Computed values

formula	space group	system	theory	remark	result
WC	P6̄m2	Pt impurity, Δμ_i ≤ 0 and vacancy E_f ≥ 0 as the only bounds on the rich limits, no limits from other compounds	optB86b-vdW on r2SCAN geometries	not checked against measurements	equilibrium E_a for interstitial diffusion from the ground-state site, W-rich 10.09 eV; equilibrium E_a for interstitial diffusion from the ground-state site, C-rich 10.58 eV
RuCl₂(CO)₃ adsorbed on the Ru(0001) surface precovered with 13.2 × 10^14 Al atoms/cm²	-	periodic surface cell of 1.59 square nanometres	optB88-vdW//rev-vdW-DF2	the same calculation in rev-vdW-DF2 missed its lab check on clean surfaces; an adsorbed state may be short-lived; it may split as it lands; the search may have missed a lower arrangement of the layer	adsorption energy (negative values indicate binding) -3.90 eV
t-phase HfO₂ (space group P42/nmc) with 12.5 cation% Ti	-	in-plane lattice fixed to the polar phase's (001) plane at -2% biaxial strain, most stable orientation of this phase, one Hf₂₈Ti₄O₆₄ special quasirandom structure	LDA	the same calculation in r2SCAN+rVV10 missed its lab check; the tetragonal cell is distorted, and is tetragonal only on average	energy relative to the polar orthorhombic Pca2_1 film 27.0 meV per formula unit
bare Cu(110)	-	band of the Mo-O stretch of O bonded to two Cu and Mo (one mode per cell) at the reacting site after the step MoO2Cl2 → MoO2Cl* + Cl*, 1.1 nm² cell	rev-vdW-DF2	the product may have lower forms	average interatomic distance in the bonds that stretch 1.815 Å
monoclinic ZrO2	P21/c	Si on Zr's site next to a vacancy of O, charge -1, spin 1/2, on the O site with 3 Zr at a mean 2.09 Å, about C1 symmetry, nucleus: O with 3 Zr at 2.06 to 2.12 Å, 2.89 Å from the atom with the most spin	r2SCAN on HSE06 geometries	in a test radical the isotropic part was over 25% off the all-electron value	¹⁷O isotropic hyperfine coupling constant -33.8 MHz; uniaxial hyperfine constant b of the oxygen-17 nucleus (A∥ = a + 2b) -3.37 MHz
monoclinic Ga₂O₃	-	P_O, O site with Ga coordination number 3 and average bond distance 1.87 Å, supercell moment 1 μB for charge +2, 0 μB for charge +1, metastable atomic arrangement for charge +2	r2SCAN	one charge is never the lowest (negative U); the host also self-traps holes; such barriers missed their lab check, and real ones can be far lower	hole capture barrier E_b (classical, CCD, initial charge state q = +1) 0.07 eV
interstitial Co in OH-containing a-SiO₂ at one OH group per six Si	-	Fermi level at the middle of the band gap	DD-PBE0 on r2SCAN geometries	not checked against measurements; the glass is a bond-switching model	preferred charge state 2 e
ScAl	Pm-3m	Sn migration by the vacancy mechanism, starting from Sn on Sc's site and a vacancy of Sc, whose lowest pair has Sn moved to Al's site, rich limits set by the pure elements or spontaneous vacancies, ignoring other compounds	r2SCAN	this method missed its lab check; the whole cell distorts, so it may depend on the cell's size; may not be converged with the cell's size; an upper bound; diffusion in real samples may be far faster	Q with thermal equilibrium vacancies (Sc-rich limit) 2.14 eV; Q with thermal equilibrium vacancies (Al-rich limit) 1.15 eV
gas-phase reaction between Nb(CH₃)₃Cl₂ and SiCl₃ yielding Nb(CH₃)₃Cl and SiCl₄ by abstraction	-	-	ωB97X-D3(BJ)	-	bond length r(Nb–Cl) (reactant 1, reacting bond) 2.32 Å; Mayer's bond order for the reacting niobium-chlorine bond in the first-listed reactant 1.15; atomic charge of Nb in the first reactant from Hirshfeld population analysis 0.79 e
gaseous Mo(CO)(PMe3)	-	name: carbonyl(trimethylphosphine)molybdenum	binary-encounter-Bethe (BEB) theory on G0W0 levels//ωB97X-D3(BJ)	not checked against measurements	8 eV total electron ionisation (EI) cross-section 1.45 Å²; 10 eV total electron ionisation (EI) cross-section 3.16 Å²; 12 eV total electron ionisation (EI) cross-section 4.83 Å²; 15 eV total electron ionisation (EI) cross-section 7.96 Å²; 20 eV total electron ionisation (EI) cross-section 13.6 Å²; 30 eV total electron ionisation (EI) cross-section 20.8 Å²
HfO₂ (amorphous, 6.7 surface OH per nm²)	-	surface Hf atom (bonded to 6 O, and to F of the adsorbate; 3.1 Å below the adsorbate-free surface's top heavy atom) beside intact adsorbed CF2, at a coverage of 0.84/nm²	HSE06 ΔSCF on r2SCAN+rVV10 geometries	its lab check passed, but had no case like this; one small patch, and a learned potential made the glass; partly dissociated, with a bond stretched by over 18%; its calibration, in a metal, may not carry over; at best metastable, as a reacted form is lower; a bond of the surface opens; less sure for a transition metal in a compound	Hf 4f7/2 binding energy (referenced to the vacuum level of the adsorbate-free surface, calibrated to one measured line) 20.97 eV
surface of dried amorphous SiO₂, with exposed Si atoms under strain and 1.4 free OH per square nanometre	-	Si atom (bonded to 2 H and 2 N) of intact adsorbed SiH2(NEt2)2, at a coverage of 0.69/nm²	HSE06 ΔSCF on r2SCAN+rVV10 geometries	not checked against measurements; one small patch, and a learned potential made the glass; the surface is metastable, as it has a lower form; at best metastable, as a reacted form is lower	Si 2p3/2 XPS binding-energy shift referenced to Si bonded to 2 H and 2 N in gaseous H2Si[N(C2H5)2]2 1.40 eV
gas-phase abstraction Cu(dmap)2 + CH₃ → Cu(CH₃N(CH₃)CHCH(CH₃)O)(dmap) + CH₄	-	dmap: 1-dimethylamino-2-propoxide	ωB97M-V//ωB97X-D3(BJ)	this method missed its lab check on transition metals' reaction enthalpies	H(products) − H(reactants) at 298 K -79.1 kJ mol⁻¹; ΔG of reaction at 100 °C and 1 bar -80.4 kJ mol⁻¹; ΔG of reaction at 200 °C and 1 bar -80.0 kJ mol⁻¹; ΔG of reaction at 300 °C and 1 bar -79.5 kJ mol⁻¹; ΔG of reaction at 400 °C and 1 bar -78.8 kJ mol⁻¹
Si–O bond cleavage in SiF₃-OSn(OH)₃ (tin silicate cluster model) by HF in aqueous solution	-	explicit solvation by 3 further H2O, 1 mol dm⁻³ etchant, by an associative mechanism	r2SCAN-D4/SMD//B3LYP-D4	this method missed its lab check; includes the metal's uptake of water; the metal may hold too few waters; forms with a further bridge, which can be much lower, were left out	G(reactant complex) − G(separated reactants) at 25 °C -51.1 kJ mol⁻¹; G(TS1) − G(separated reactants) for Si–F bond formation with H transfer at 25 °C -34.0 kJ mol⁻¹; ΔG of the first intermediate (adduct) vs. separated reactants at 25 °C -53.7 kJ mol⁻¹; free energy at 25 °C of the second activated complex (2 hydrogen transfers) relative to the sum of the individual reactant free energies -42.0 kJ mol⁻¹; relative free energy at 25 °C of the adduct formed as the second intermediate, with the sum of the isolated reactants set to zero -47.7 kJ mol⁻¹; Gibbs energy ΔG of transition state 3 (silicon–oxygen bond formation) at 25 °C with respect to the reactants at infinite separation -36.3 kJ mol⁻¹
4H-SiC	P6₃mc	Hᵢ-As_Si complex, at the h site of Si, total magnetic moment 0 μ_B for q = +2 and 1 μ_B for q = +1, metastable configuration for q = +1	HSE06	one charge is never the lowest (negative U); the pair isn't bound at some charges; one vibration describes it poorly; from an extrapolated curve; such values missed their lab check	Huang–Rhys S of the final charge state +1 after a vertical transition at the geometry of charge state +2 17
aqueous-phase Si–O hydrolysis of the borosilicate glass model SiF₃–OB(OH)₂ with H₃O⁺ as the acid	-	explicit solvation by 3 further H2O, 1 mol dm⁻³ etchant, by an associative mechanism	PBE0-D3(BJ)/SMD//B3LYP-D4	this method missed its lab check; probably too high, as the hydronium must stay beside the bond	overall free-energy barrier ΔG‡ (25 °C, largest climb from the reactants or any earlier minimum) 59.8 kJ mol⁻¹; log10(k_Eyring/s⁻¹) per bond at 25 °C with 1 mol/L etchant 2.3